Calculated properties

At the transition-state theory on r2SCAN+rVV10 level, bis(ethylcyclopentadienyl)ruthenium adsorbed on a full inhibitor layer of 3-hexyne (bound by hexyne → C6H9* + ½ H2; 2.8 per nm²), less one molecule per cell, on bare TiN(100) (1.78 nm² cell, gas at 10 Pa) (remark: not checked against measurements; its electronic state is in doubt; with estimated vibrations) shows a log10 θ_mol,eq (fractional, non-reactive) at 250 °C of -5.0.

At the PBE0-D3(BJ) level, the gas-phase reaction Zr(SiH3)(NMe2)3 → Zr(SiH3)(NMe2)2 + NMe2 (remark: not checked against measurements) shows a bond dissociation enthalpy at 298 K of 378.8 kJ mol⁻¹ and a reaction entropy at 298 K and 1 bar of 214 J/(mol K).

At the LAK level, Mg2Au (Pnma) (r2SCAN structure, axes b < a < c) shows an average Fermi velocity of 11.2 ×10⁵ m/s.

At the DFT (PBEsol) level, fcc Al symmetric tilt Σ5 (210)/[001] GB with Bi solute (0.89 nm² per solute atom) (remark: only its sign in r2SCAN was checked against measurements) shows a ΔW_sep per solute atom (Rice-Wang), solute at the most stable site of either fracture surface, negative for embrittlement of -0.91 eV.

At the ωB97M-V//ωB97X-D3(BJ) level, the gas-phase dissociation SO3⁻ → SO2 + O⁻ (remark: not checked against measurements) shows a dissociation energy D_0 of 4.16 eV.

At the r2SCAN+rVV10 level, tricarbonyl(2,3-dimethylbutadiene)ruthenium adsorbed on bare Ru(0001) (coverage 0.99 per nm², reacted: split into RuC8H10O2 (on Ru) and CO (on Ru), 3 Ru-C bonds opened and 1 Ru-O bond formed) (remark: this method missed its lab check; other products may be lower) shows a reactive adsorption energy relative to the gas-phase molecule (negative = exothermic) of -4.39 eV.

At the ωB97M-V//PBE0-D3(BJ) level, the gas-phase reaction cyclo[C(CH2CH3)(SiH3)CHCHCHCH] → cyclo[C(CHCH3)CHCHCHCH] + SiH4 (remark: not checked against measurements) shows a molar enthalpy of reaction at 298 K of 103.4 kJ mol⁻¹.

At the LAK on r2SCAN geometries level, an In atom (neighbours O at 2.04, 2.08, 2.11, 2.14 and 2.19 Å; nearest metal Ga at 2.93 Å; 3.88 Å from the defect) at an O vacancy (charge +2; the missing O was bonded to 1 In and 2 Ga; nearest metals In at 2.1 Å, Ga at 2.6 Å, Ga at 2.7 Å, Ga at 2.8 Å and Zn at 3.0 Å) in amorphous InGaZnO4 (remark: such values missed their lab check, which had only other elements; a learned potential made the glass; includes a lasting rearrangement of the glass) shows a C_Q(¹¹⁵In) of 313 MHz and a quadrupolar asymmetry parameter ηQ of 0.29.

According to r2SCAN meta-GGA, Si on N's site next to interstitial O in beta-Si3N4 (P63/m) (charge -3, on the N site with 3 Si at 1.73 to 1.74 Å, atom: O with 3 Si at 1.77 to 1.85 Å and 1 N at 2.23 Å, part of the defect) has a ground-state q_Bader(O) of -1.67 e.

According to r2SCAN meta-GGA, a Rh-for-Si substitution (RhSi) in 3C-silicon carbide (most stable geometry for each charge state) (remark: not checked against measurements) has a P_min (q = 0), lowest principal value of the elastic dipole tensor Pij (P > 0 for expansion) of 5.5 eV, an intermediate eigenvalue of the elastic dipole tensor in charge state 0 (positive for lattice expansion) of 5.5 eV and a highest principal component of the elastic dipole tensor, P_max (charge state 0, positive for expansion of the host) of 10.8 eV.

According to CCSD(T)//ωB97X-D3(BJ), the gas-phase dissociative electron attachment e⁻ + AsH2(NEtMe) → AsH(NEtMe)⁻ + H (remark: not checked against measurements) has a thermochemical threshold Eth(0 K) of 1.85 eV.

According to DFT (PBEsol), the band of the Hf-O stretch of OH bonded to Hf (one mode per cell) at the reacting site before the step O-H* + Hf(OMe)4 → O-Hf(OMe)3* + MeOH on hydroxylated monoclinic HfO2(-111) with terminal and bridging OH densities of 2.3 and 2.3 nm⁻² respectively (cell area 1.3 nm²) has a ⟨d⟩ of the stretching bonds of 2.049 Å.

At the r2SCAN+rVV10//rev-vdW-DF2 level, Al(CH3)2 on W(110) (remark: the same calculation in rev-vdW-DF2 missed its lab check; some starts fell apart, so it may be short-lived) shows an E_f [reference phases: Al(s), CH4(g), H2(g)] of -0.40 eV.

At the DFT (PBEsol) level, polar Pca2₁ HfO2 containing Sc on 6.25% of cation sites together with compensating O-site vacancies on 1.56% of O sites (0 GPa, one Hf30Sc2O63 quasirandom supercell, lowest of the unconstrained ferroelectric switching paths found, 32 formula units) (remark: not checked against measurements) shows an energy barrier to polarisation reversal, ΔEb of 52.1 meV per formula unit.

According to r2SCAN meta-GGA, a Zn atom (bonded to 4 O; 3.97 Å from the defect) at an O vacancy holding two H (charge +2; as one H on metal and a hydroxyl; the missing O was bonded to 4 Zn; nearest metals Zn at 2.0 Å, Zn at 2.3 Å, Zn at 2.3 Å, Zn at 2.3 Å and Zn at 3.5 Å) in amorphous In-Ga-Zn oxide (In:Ga:Zn = 1:1:4) (remark: such values missed their lab check; a learned potential made the glass) has a ⁶⁷Zn C_Q of -15.9 MHz and a quadrupolar asymmetry parameter ηQ of 0.30.

At the r2SCAN meta-GGA level, CoSi2 (Fm-3m) (fluorite-type structure, under a constant hydrostatic pressure of 8 GPa, in tension along [111], other stresses relaxed, stress and strain counted from the hydrostatic state) shows a transverse strain ε_[1-10] under an applied tensile strain of 1% of -0.3 %, a transverse strain ε_[1-10] under an applied tensile strain of 2.5% of -0.7 %, a transverse strain ε_[1-10] under an applied tensile strain of 5% of -1.5 %, a transverse strain ε_[1-10] under an applied tensile strain of 7.5% of -2.3 %, a transverse strain ε_[1-10] under an applied tensile strain of 8.8% of -2.7 % and a transverse strain ε_[1-10] under an applied tensile strain of 9.4% of -2.9 %.

At the transition-state theory on optB88-vdW//r2SCAN+rVV10 level, MoO2Cl2 adsorbed on a full inhibitor layer of acetic acid (bound by AcOH + OH* → C2H3O2* + H2O; 5.7 per nm²), less one molecule per cell, on wurtzite-structure (B4) CoO(0001) with 5.7 bridging OH per nm², standing in for the native oxide of cobalt (1.40 nm² supercell, gas pressure 10 Pa) (remark: not checked against measurements; this method nearly closes the oxide's gap; with estimated vibrations) shows a log10 θ_mol,eq (fractional, non-reactive) at 400 °C of -0.1.

According to RPBE//rev-vdW-DF2, CH3CH* → CH3C* + H* on Al/Rh-terminated RhAl(110) has an activation energy from the adsorbed reactant of 0.65 eV.

According to r2SCAN on r2SCAN+rVV10 geometries, a surface Al atom (bonded to 3 N and 2 F; 1.7 Å below the surface's top heavy atom; one of 3 alike) of AlN(0001), with three F for every four top Al atoms (remark: the slab has an unscreened polarization field) has a Bader atomic charge q(Al) in the electronic ground state of 2.44 e and a final-state Bader charge of Al, including the core-hole charge of 2.67 e.

At the r2SCAN ΔSCF on r2SCAN+rVV10 geometries level, an N atom (bonded to H, N and C, and to Mo of the surface) of intact adsorbed 1,2,4-triazole on bare Mo(110) (coverage 0.89 per nm²) (remark: not checked against measurements) shows a core-level N 1s binding-energy shift (relative to N bonded to H, C and N in gaseous triazole, after adding the adsorbate-free surface's work function) of -2.55 eV, an initial-state part of the N 1s shift (relative to N bonded to H, C and N in gaseous triazole, after adding the adsorbate-free surface's work function) of 0.66 eV and a final-state (screening) part of the N 1s shift (relative to N bonded to H, C and N in gaseous triazole, after adding the adsorbate-free surface's work function) of -3.21 eV.

According to rev-vdW-DF2 with HSE06 band edges, a Mg-for-Cd substitution (MgCd) in wurtzite cadmium selenide (Δμi = 0 for all elements, relative to the elemental phases) (remark: not checked against measurements) has a defect formation energy E^f for a mid-gap Fermi level of -1.43 eV and a favoured charge state with the Fermi energy at the middle of the band gap of 0.00 e.

According to r2SCAN meta-GGA, an O vacancy with added NH near the interface of amorphous SiO2 on amorphous InGaZnO4 (model 2) (0.5 Å into the amorphous InGaZnO4 from interface 2) (remark: one site in one model; the defect moves or rebonds away from this site; a lower structure may be missing; not checked against measurements) has an energy required to remove the bound NH as a free radical with the electron chemical potential at mid-gap of amorphous InGaZnO4 of 2.85 eV and a NH binding energy in the n-type limit (εF at the CBM of amorphous InGaZnO4, isolated-radical reference, positive means bound) of 4.36 eV.

At the RPBE//r2SCAN+rVV10 level, the reaction InCH3(g) → InCH3* (adsorption of a growth species) on clean InP(001)-2×4 with mixed dimers (2.77 nm² cell) (remark: not checked against measurements; includes a rearrangement of the surface) shows a ΔE_ads (negative when energetically favorable) of -0.85 eV.

According to HSE06 hybrid DFT, Ge on N's site in wurtzite GaN (P63mc) (charge 0, spin 1/2, about C1 symmetry, nucleus: Ga with 4 N at 1.93 to 1.95 Å, 4.94 Å from the atom with the most spin) (remark: the isotropic part lacks core polarization) has a principal value of A(⁶⁹Ga) closest to zero of 21.9 MHz, a ⁶⁹Ga principal hyperfine coupling constant (second largest in magnitude) of 22.2 MHz and a principal value of A(⁶⁹Ga) with the greatest magnitude of 30.8 MHz.